{"compound": "non-crystalline In-Ga oxide of metal composition In:Ga = 1:1", "system": "Ga atom (bonded to 4 O; to 5 O without the defect; 3.62 Å from the defect) at an O vacancy holding two H (charge +2; as one H on metal and a hydroxyl; the missing O was bonded to 1 In and 2 Ga; nearest metals Ga at 1.8 Å, Ga at 1.9 Å, In at 2.4 Å, Ga at 3.4 Å and In at 3.8 Å)", "method": "HSE06 on r2SCAN geometries", "remark": "such values missed their lab check; a learned potential made the glass", "⁷¹Ga QCC (C_Q) [MHz]": 14.1}